compound & system & functional & remark & Zn 2p BE shift vs. mean Zn BE of the defect-free film [eV] \\
\hline
low-density amorphous structure of InGaZnO₄ at 5.24 grams per cubic centimetre & Zn atom (with a share of the trapped electrons; neighbours O at 1.93, 1.97 and 2.09 Å; nearest metal Ga at 2.51 Å; 1.72 Å from the defect) at an O vacancy (charge 0; the missing O was bonded to 1 In, 1 Ga and 1 Zn; nearest metals Ga at 1.5 Å, Zn at 1.7 Å, In at 2.3 Å, Zn at 3.0 Å and Zn at 3.2 Å) & r2SCAN ΔSCF & not checked against measurements; a learned potential made the glass; the structure isn't a minimum in HSE06 & -0.36 \\